1. tetragonal SnCuO2 (P4mm, tetragonal), sheet, 1 monolayer: PBE+D3(BJ) average nearest-neighbor distance ⟨d_NN⟩ 2.024 Å, z_max − z_min of the atomic positions 1.559 Å, a-axis length 3.825 Å
2. (11-20)-oriented rhombohedral Li4CdP2 surface (R-3m, rhombohedral), film 6.6 angstroms in thickness: PET-MAD-S 1.6 (machine-learned potential) E_surf 0.59 J/m2
3. tetragonal Fe6PtNi (P4/mmm, tetragonal), neutral Ni monovacancy (V_Ni), 32-atom supercell, referenced to the pure elements: SevenNet-l3i5 (machine-learned potential) (remark: doubtful: it relaxed to a cell whose proportions differ from the given one's by over 8%) energy of formation 1.74 eV
4. orthorhombic Zn5S3SeTe (Imm2, orthorhombic): PET-MAD-S 1.6+D3(BJ) (machine-learned potential) (remark: without LO-TO splitting) ω_max(Γ) 319 1/cm